First-principles data

With rev-vdW-DF2, we obtain for BaPt3Cu2 (#191) (remark: doubtful: it includes the strain energy of another functional's geometry) a ΔEf of -0.51 eV/atom. With PET-OMAD-S (machine-learned potential), we obtain for lithium hydrogen selenide (#160) a ΔEf of -0.60 eV/atom. Calculations on Rb3Sc2AlSb3H3 (#146) with r²SCAN yield a ΔEf of -0.56 eV/atom. Calculations on Na2InGaH4 (Amm2) with PBEsol yield a ΔEf of -0.09 eV/atom. Calculations on MgZrCo4 (#216) with MS0 yield a ΔEf of -0.35 eV/atom. With PBEsol, we obtain for Si4As7N (#146) a ΔEf of 0.05 eV/atom. Calculations on LaZnAuAg (R3m) with PBEsol yield a ΔEf of -0.40 eV/atom. Calculations on Zr6RuIn2 (#189) with OFR2 (remark: doubtful: it includes the strain energy of another functional's geometry) yield a ΔEf of -0.34 eV/atom. With AM05, we obtain for Rh2Zn4GeSi (#187) (remark: doubtful: it includes the strain energy of another functional's geometry) a ΔEf of -0.37 eV/atom. With PET-MAD-S 1.6 (machine-learned potential), we obtain for Cs2BaSrF6 (#225) a ΔEf of -3.65 eV/atom. Calculations on InAl5P3Bi3 (#156) with r²SCAN yield a ΔEf of -0.20 eV/atom. Calculations on HgCd2SSe2 (#156) with PBEsol yield a ΔEf of -0.34 eV/atom.